ωB97X-D3(BJ) predicts that gaseous Ni(OH)(hfac) (name: (hexafluoroacetylacetonato)(hydroxo)nickel) has a Hirshfeld charge of the nickel atom of 0.47 e, a Hirshfeld charge on the OH ligand of -0.22 e, a Hirshfeld charge on the hexafluoroacetylacetonate (hfac) ligand of -0.25 e, a Hirshfeld spin population on the Ni atom of 1.64, a Hirshfeld ρ$_s$(OH ligand) of 0.24 and a Hirshfeld spin population of the hexafluoroacetylacetonate ligand of 0.12.